{"compound": "HfZrTi2O8", "space_group": "Cm", "system": "palladium-on-titanium substitution (6-fold site), 25% Pd", "method": "HSE06", "calculated largest energy gap near the Fermi level [eV]": 3.158, "calculated energy of the lowest unoccupied state relative to the highest occupied state [eV]": 3.158}
{"compound": "HfZrZn", "space_group": "I4mm", "system": "(110) surface, 11.4 Å film", "method": "PBEsol", "average nearest-neighbor distance [angstrom]": 2.819, "z_max − z_min of the slab's atomic positions [angstrom]": 9.412, "minimum nearest-neighbour distance [angstrom]": 2.755}
{"compound": "K2Na3Br5", "space_group": "I4/mmm", "system": "Sr substituting for K, 1 in 10", "method": "PBE", "remark": "doubtful: it includes the strain energy of another functional's geometry", "substitutional energy [eV]": 0.77}
{"compound": "Zr2Fe", "space_group": "I4/mcm", "system": "(101) surface, 8.3 Å film", "method": "WC", "work function [eV]": 3.20}
{"compound": "In4CN3", "space_group": "Pm-3m", "system": "neutral N interstitial, 32-atom cell", "method": "PBEsol", "remark": "doubtful", "DOS within ~0.4 eV of EF [states/eV per atom]": 0.237}
{"compound": "Fe4Co", "space_group": "C2/c", "system": "(001) surface, 4.4 Å film", "method": "revPBE", "remark": "doubtful", "work function [eV]": 4.07}
{"compound": "hexagonal VSi2", "system": "(0001) surface, 10.5 Å film", "method": "PBEsol", "magnetic moment [μ_B/atom]": 0.19}
{"compound": "In2GaAlSb4", "space_group": "Cm", "system": "(010) surface, 9.1 Å film", "method": "PBE", "E_vac − E_VBM [eV]": 4.64}
{"compound": "LuN", "space_group": "Fm-3m", "system": "(001) surface, 4.7 Å film", "method": "PBE", "E_vac − E_VBM [eV]": 3.00}
{"compound": "Ge2Sb2Se5", "space_group": "P-3m1", "system": "free-standing 2D crystal, 1 layer", "method": "HSE06@PBE", "E_vac − E_CBM [eV]": 4.54}
{"compound": "LaCuSbO", "space_group": "P4/nmm", "system": "germanium-on-antimony substitution, 25% Ge", "method": "PBE", "remark": "doubtful: the average over energy may be far from the value at the Fermi level itself, and can even change the other way", "DOS within ~0.4 eV of EF [states/eV per atom]": 0.355}
{"compound": "Hf2GeSiTe2", "space_group": "P-4m2", "system": "neutral oxygen in an interstitial position, 24-atom cell", "method": "PBEsol", "maximum host-atom displacement Δr_max [angstrom]": 0.338}
{"compound": "Ca2LiAl3", "space_group": "C2/m", "method": "PBEsol", "crystallographic density Dx [g cm⁻³]": 2.171, "average nearest-neighbor distance [angstrom]": 2.982, "mean bond length at the Al site for 6-fold coordination [angstrom]": 2.831, "mean bond length at the Li site for 6-fold coordination [angstrom]": 2.835}
{"compound": "TaMoSSe3", "space_group": "P3m1", "system": "neutral tantalum vacancy, 24-atom cell", "method": "rev-vdW-DF2", "DOS within ~0.4 eV of EF [states/eV per atom]": 0.245}
{"compound": "BN", "space_group": "F-43m", "system": "Si substituting for B, 1 in 27", "method": "MACE-MPA-0 (machine-learned potential)", "substitutional energy [eV]": 3.25}
{"compound": "RuB2-type OsB2", "system": "iron-on-osmium substitution, 1 in 8", "method": "PBE", "DOS within ~0.4 eV of EF [states/eV per atom]": 0.259}
{"compound": "In6Al", "space_group": "C2/m", "system": "(110) surface, 9.6 Å film", "method": "PBE", "work function [eV]": 3.92}
{"compound": "ordered Si0.5Sn0.25Ge0.25", "space_group": "P4/mmm", "system": "(110) surface, 10.9 Å film", "method": "PBE", "DOS within ~0.2 eV of EF [states/eV per atom]": 0.421}
{"compound": "HfTiCo2Sb2", "space_group": "R3m", "system": "(11-20) surface, 8.4 Å film", "method": "r2SCAN", "E_vac − E_CBM [eV]": 3.99}
{"compound": "GeSb2SeTe3", "space_group": "R3m", "method": "r²SCAN+rVV10", "remark": "doubtful: it includes the strain energy of another functional's geometry", "formation enthalpy [eV atom⁻¹]": -0.14}
{"compound": "3R-MoSe2", "space_group": "R3m", "system": "free-standing 2D crystal, 3 layers", "method": "PBE", "calculated direct gap Eg,dir [eV]": 1.418, "experimental value": "bulk MoSe2 (P63/mmc): smallest direct gap 1.42 eV (bulk)"}
{"compound": "PtNiSi2", "space_group": "Pmc2_1", "method": "PBEsol", "DOS within ~0.2 eV of EF [states/eV per atom]": 0.247}
{"compound": "ThCr2Si2-type LaPd2As2", "method": "r2SCAN", "DOS within ~0.4 eV of EF [states/eV per atom]": 0.310}
{"compound": "MgHg2STe2", "space_group": "P3m1", "system": "(11-20) surface, 8.9 Å film", "method": "r2SCAN", "average nearest-neighbor distance [angstrom]": 2.598, "z_max − z_min of the slab's atomic positions [angstrom]": 7.534, "minimum nearest-neighbour distance [angstrom]": 2.376}